Calculations on an O atom (bonded to 3 In at 2.07 to 2.26 Å) in amorphous multicomponent oxide with In, Ga and Zn cations in a mole ratio of 10:1:1 (defect-free, quenched sample 1) with HSE06 on r2SCAN geometries (remark: such values missed their lab check; a learned potential made the glass) yield a quadrupole coupling C_Q of ¹⁷O of 2.46 MHz. Calculations on an S atom (bonded to 2 H, and to Hf of the surface) of intact adsorbed H2S on amorphous HfO2 with 6.7 OH per nm² (coverage 0.84 per nm²) with HSE06 ΔSCF on r2SCAN+rVV10 geometries (remark: not checked against measurements; one small patch, and a learned potential made the glass) yield a core-level S 2p3/2 binding-energy shift (relative to S bonded to 2 H in gaseous H2S) of -1.34 eV. Calculations on a Ti atom (in C6H18N3Ti; bonded to 3 N, and to N of the surface) of the adsorbed product of the step N-H* + Ti(NMe2)4 → N-Ti(NMe2)3* + HNMe2 on (0001)-oriented β-Si3N4 with surface concentrations of 6.0 × 10¹⁴ NH2/cm² and 6.0 × 10¹⁴ NH/cm² (coverage 0.67 per nm²) with r2SCAN ΔSCF on r2SCAN+rVV10 geometries (remark: its lab check passed, but had no case like this; its calibration, in a metal, may not carry over; the product may have lower forms; less sure, as electrons probably drifted into a level that the hole pulls down; less sure for a transition metal in a compound) yield a core-level Ti 2p3/2 binding energy (from the vacuum level of the adsorbate-free surface, calibrated to one measured line) of 459.99 eV. With LAK on r2SCAN geometries, we obtain for a Zn atom (bonded to 4 O; 2.43 Å from the defect) at interstitial H (charge -1; as a hydroxyl; nearest metals Zn at 2.4 Å, Zn at 2.4 Å, Zn at 2.5 Å, Zn at 2.5 Å and Ga at 2.6 Å) in amorphous InGaZnO4 of low density (4.75 g/cm³) (remark: such values missed their lab check; a learned potential made the glass; it may ionize in a larger cell; metals trap two of the electrons, and in HSE06 such forms are almost never as stable as charge +1) a quadrupole coupling C_Q of ⁶⁷Zn of -20.6 MHz. With DFT (PBEsol), we obtain for perovskite-phase LaScO3 ((110) film at 0% biaxial strain, space group P-1, pseudocubic axes a ≤ b, single domain at 0 K and fixed strain) (remark: not checked against measurements) a lowest principal static permittivity of 29.7, a middle principal static permittivity of 32.4 and a highest principal static permittivity of 33.2. Calculations on CHCHCHCHCH adsorbed on Si-terminated C49-TiSi2(021) (axes a < c < b) with rev-vdW-DF2 (remark: this method missed its lab check) yield a formation energy (against CH4(g) and H2(g)) of 5.07 eV. With r2SCAN+rVV10, we obtain for one CH4 molecule in non-crystalline SiOCN with 11 atom % H (represented by Si40O40N18C10H14) (at one cell's bottleneck, in a ring of 8 Si, 1 C, 2 N and 5 O atoms, centred 2.04 Å from the nearest atom of the undisturbed glass, closest contact H to H 1.89 Å, at the transition state) (remark: the glass is a bond-switching model) a harmonic wavenumber of the guest with the glass held still (highest mode) of 3230 cm-1, a harmonic wavenumber of the guest with the glass held still (2nd highest mode) of 3190 cm-1, a harmonic wavenumber of the guest with the glass held still (3rd highest mode) of 3150 cm-1, a harmonic wavenumber of the guest with the glass held still (4th highest mode) of 3040 cm-1, a harmonic wavenumber of the guest with the glass held still (5th highest mode) of 1580 cm-1 and a harmonic wavenumber of the guest with the glass held still (6th highest mode) of 1550 cm-1. With HSE06 hybrid DFT, we obtain for a vacant O site near the interface of (001)-oriented monoclinic HfO2 on amorphous SiO2 (2.6 Å into the monoclinic HfO2 from interface 2, at a site bonded to 4 Hf) (remark: one site in one model) a net spin moment (charge state +2) of 0.00 μB and a shortest distance across the vacancy, Hf-Hf (charge state +2) of 3.62 Å. Calculations on RuF adsorbed on Si-precovered Ru(0001) with 15.7 Si atoms per nm² (1.02 nm² cell) with RPBE//rev-vdW-DF2 (remark: the same calculation in rev-vdW-DF2 missed its lab check on clean surfaces; the layer is metastable) yield a formation energy (against Ru(s), HF(g) and H2(g)) of -0.67 eV and a change in adsorption energy from the clean surface (positive if weaker) of -0.94 eV. With PBEsol on r2SCAN+rVV10 geometries, we obtain for a perovskite cell of 8 CaTiO3 units with 3 of its titanium atoms replaced by zirconium (one quasi-random cell, stress-free, space group P1, pseudocubic axes a ≤ b ≤ c) (remark: not checked against measurements) a mean Born effective charge of Ti along a of 6.30 e, a mean Born effective charge of Ti along b of 6.27 e, a mean Born effective charge of Ti along c of 6.07 e, a mean Born effective charge of O along a of -2.86 e, a mean Born effective charge of O along b of -2.88 e and a mean Born effective charge of O along c of -2.88 e. Calculations on Br-covered Al(111) at a coverage of 7.3 Br atoms/nm², starting from the clean surface (0.83 nm² cell) with r2SCAN+rVV10 (remark: a rebuilt layer, which a real surface needn't reach; this method missed its lab check on level shifts) yield a work function of 5.69 eV and a change in work function from the unmodified surface of 1.50 eV. Calculations on the gas-phase reaction TiCl3(OPh) → TiCl3 + OPh with a collision-limit estimate on PBE0-D3(BJ) (remark: not checked against measurements) yield a log10 of an upper bound on the high-pressure rate constant in s⁻¹ (200 °C) of -15.3, a log10 of an upper bound on the high-pressure rate constant in s⁻¹ (300 °C) of -9.4 and a log10 of an upper bound on the high-pressure rate constant in s⁻¹ (400 °C) of -5.2. With r2SCAN+SOC, we obtain for Sr4In2N [I41/amd] (r2SCAN structure) a ballistic conductance per area (across the (001) plane) of 0.0461 ×10¹⁵ S/m², a ballistic conductance per area (across the (100) plane) of 0.209 ×10¹⁵ S/m², a ballistic conductance per area (across the (110) plane) of 0.215 ×10¹⁵ S/m², a ballistic conductance per area (across the (101) plane) of 0.207 ×10¹⁵ S/m² and a ballistic conductance per area (across the (111) plane) of 0.214 ×10¹⁵ S/m². Calculations on the gas-phase ion-pair formation e⁻ + GaMe2(OtBu) → GaMe(OtBu)⁺ + CH3⁻ + e⁻ with B2GP-PLYP-D3(BJ)//ωB97X-D3(BJ) (remark: not checked against measurements) yield a thermochemical threshold energy at 0 K of 9.37 eV. Calculations on a free-standing (001) film of 6 cation layers cut from polar orthorhombic (Pca21) Hf0.5Zr0.5O2 (polar axis c, Hf and Zr in alternate planes, 1×2 cell, with 1 × (F⁻ added on the positive face and O replaced by F on the negative face) per 53 Å² cell) with PBEsol on r2SCAN+rVV10 geometries (remark: not checked against measurements) yield an energy of the crystal that it was cut from relative to the bulk monoclinic (P21/c) phase of 55.8 meV per cation and a vacuum level at the polarization's positive face minus that at its negative face of -0.09 eV. Calculations on a surface Cu atom (bonded to O, and to Cl of the adsorbate; 0.7 Å below the adsorbate-free surface's top heavy atom; one of 3 alike) beside the adsorbed product of the step HfCl4 → HfCl3* + Cl* on pristine Cu2O (111) facet (coverage 0.81 per nm²) with PBEsol ΔSCF on r2SCAN+rVV10 geometries (remark: its lab check passed, but had no case like this; another termination may be more stable; the surface is metastable, as it has a lower form; its calibration, in a metal, may not carry over; the product may have lower forms; less sure, as electrons probably drifted into a level that the hole pulls down; less sure for a transition metal in a compound) yield a core-level Cu 2p3/2 binding energy (from the vacuum level of the adsorbate-free surface, calibrated to one measured line) of 937.33 eV. With ωB97M-V//ωB97X-D3(BJ), we obtain for gaseous PbH3 (name: lead trihydride) a change in the cation's energy on relaxing from the neutral's geometry of -0.93 eV and a change in the anion's energy on relaxing from the neutral's geometry of -0.58 eV. Calculations on an In atom (bonded to 6 O; 2.68 Å from the defect) at interstitial H (charge +1; as a hydroxyl; nearest metals In at 2.5 Å, In at 2.7 Å, Zn at 2.8 Å, In at 2.9 Å and In at 3.0 Å) in amorphous multicomponent oxide with In, Ga and Zn cations in a mole ratio of 5:1:3 with r2SCAN meta-GGA (remark: not checked against measurements; a learned potential made the glass; without the cell's charged background, about 0.2 eV higher per unit of positive charge; with the core hole its sign may differ) yield an initial-state In 1s binding-energy shift (relative to its element's mean in the defect-free film) of 0.49 eV and an initial-state In 1s binding-energy shift (relative to the same atom without the defect) of 0.15 eV. Calculations on W(NtBu)2(NMe2)2 adsorbed on amorphous SiO2 with 4.1 OH per nm² (coverage 0.34 per nm², intact) with rev-vdW-DF2//r2SCAN+rVV10 (remark: the same calculation in r2SCAN+rVV10 missed its lab check; one small patch, and a learned potential made the glass; the surface is metastable, as it has a lower form) yield an adsorption energy (negative if bound) of -1.16 eV. Calculations on H3PO4-mediated Si–N bond scission in the SiCN model cluster Si(OH)3-NHSi(CH3)3 in water (3 further explicit waters, etchant at 1 mol/L, associative path) with LC-ωPBE-D3(BJ)/SMD//B3LYP-D4 (remark: this method missed its lab check; the change with temperature is unreliable; ωB97M-V's Si-N barriers are far below those from measured etch rates) yield a log10 of the Eyring rate per bond in s⁻¹ (80 °C, 1 mol/L of etchant) of 8.1 and a log10 of the Eyring rate per bond in s⁻¹ (160 °C, 1 mol/L of etchant) of 6.8. With a collision-limit estimate on r2SCAN-D4//PBE0-D3(BJ), we obtain for the gas-phase reaction Ti(MeCp)(OtBu)3 → Ti(MeCp)(OtBu)2 + OtBu (remark: not checked against measurements) a log10 of an upper bound on the high-pressure rate constant in s⁻¹ (200 °C) of -19.2, a log10 of an upper bound on the high-pressure rate constant in s⁻¹ (300 °C) of -12.1 and a log10 of an upper bound on the high-pressure rate constant in s⁻¹ (400 °C) of -7.2. Calculations on splitting of CH2CO* into co-products CH2* and CO* on the (110) face of molybdenum with harmonic transition-state theory on rev-vdW-DF2 (remark: this method missed its lab check on barriers) yield a log10 of the forward rate constant in s⁻¹ (200 °C) of 6.2, a log10 of the forward rate constant in s⁻¹ (300 °C) of 7.4, a log10 of the forward rate constant in s⁻¹ (400 °C) of 8.3, a log10 of the backward rate constant in s⁻¹ (300 °C, per site at unit coverages) of 4.5 and a log10 of the reaction probability per collision from the gas (300 °C) of 0.0. With DD-PBE0, we obtain for an O vacancy holding two H in amorphous In-Zn oxide (In:Zn = 1:5) (mean over sites) (remark: a learned potential made the glass; not checked against measurements; a larger cell would probably lower r2SCAN's barrier at most sites) a lowest single-hop barrier (charge 0, from two H on metals to one H on metal and a hydroxyl) of 1.21 eV. Calculations on the aqueous cleavage of the B-N bond of B(OH)2-NHBH2 (a cluster model of boron nitride) by H3PO4 (3 further explicit waters, etchant at 1 mol/L, associative path) with ωB97M-V/C-PCM//B3LYP-D4 (remark: this method missed its lab check) yield a Gibbs energy of the reactant complex relative to the separated reactants (25 °C) of 23.6 kJ/mol, a Gibbs energy of the first transition state relative to the separated reactants (B-O forms, 25 °C) of 55.1 kJ/mol, a Gibbs energy of the first intermediate relative to the separated reactants (adduct, 25 °C) of 53.4 kJ/mol, a Gibbs energy of the second transition state relative to the separated reactants (H transfer, 25 °C) of 53.8 kJ/mol, a Gibbs energy of the second intermediate relative to the separated reactants (adduct, 25 °C) of 48.1 kJ/mol and a Gibbs energy of the third transition state relative to the separated reactants (4 H transfers, 25 °C) of 98.9 kJ/mol. With rev-vdW-DF2, we obtain for CH3CN adsorbed on the Al/Ni termination of NiAl(110) (remark: this method missed its lab check on binding energies) a harmonic free energy of adsorption at 10 Pa (200 °C) of 0.13 eV, a harmonic free energy of adsorption at 10 Pa (300 °C) of 0.38 eV and a harmonic free energy of adsorption at 10 Pa (400 °C) of 0.63 eV. With r2SCAN+rVV10//rev-vdW-DF2, we obtain for SiN* dissociation to N* and Si* on the Al-terminated Al3Ta(110) surface (remark: the same calculation in rev-vdW-DF2 missed its lab check; the top lies below the separated reactants or products) an activation barrier from the adsorbed reactant of 0.90 eV. Calculations on rock salt AlN with Er on 50% of the cation sites (stress-free, one quasi-random Al24Er24N48 cell) with r2SCAN+rVV10 yield a volume per cation site of 23.55 Å³. With rev-vdW-DF2, we obtain for the reaction CH2OH* → HCHO* + H* on Al/Ir-terminated IrAl(110) (remark: not checked against measurements) a reaction energy (each species adsorbed separately) of -0.36 eV. With LC-ωPBE-D3(BJ)/SMD//B3LYP-D4, we obtain for the aqueous cleavage of the Si-Br bond of SiH(SiH3)2-Br (a cluster model of silicon after a halogen's etch) by OH⁻ (3 further explicit waters, etchant at 1 mol/L, direct path with no adduct) (remark: this method missed its lab check; the change with temperature is unreliable; rough, as its top isn't a saddle) a log10 of the Eyring rate per bond in s⁻¹ (80 °C, 1 mol/L of etchant) of 5.9. With r2SCAN ΔSCF on HSE06 geometries, we obtain for a Zr atom (bonded to 7 O at 1.95 to 2.68 Å; 0.6 Å into the monoclinic ZrO2 from the interface) in a stack of ZrO2 (monoclinic, (001) orientation) on SiO2 (amorphous) (remark: atoms' shifts narrowly missed their lab check; one small model of the interface) a core-level Zr 3d binding-energy shift (relative to the mean line inside the monoclinic ZrO2) of 0.18 eV. Calculations on an isolated pair of neutral N and Se atoms (lowest electronic state found, positive if the Se end is positive) with scalar-relativistic r2SCAN yield a dipole moment (0.4 Å apart) of -0.69 D, a dipole moment (0.45 Å apart) of 0.31 D, a dipole moment (0.5 Å apart) of 1.21 D, a dipole moment (0.6 Å apart) of -2.00 D, a dipole moment (0.7 Å apart) of -2.49 D and a dipole moment (0.8 Å apart) of -0.25 D. With r2SCAN meta-GGA, we obtain for Ti on Si's site at the C core of the basal 90° Shockley partial in SiC [P63mc] (4H polytype, Burgers vector 1/3⟨1-100⟩, line along ⟨11-20⟩, glide plane (0001), core structure: glide set, with the double-period reconstruction, one defect per 12.3 Å of line) a distance from Ti to its nearest atom (at the core, charge 0) of 1.96 Å, a Löwdin charge of Ti (at the core, charge 0) of 1.19 e, a distance of its best site from the core's centre (charge 0) of 0.7 Å and an excess Voronoi volume of its best site in the clean core (charge 0) of 5.9 %.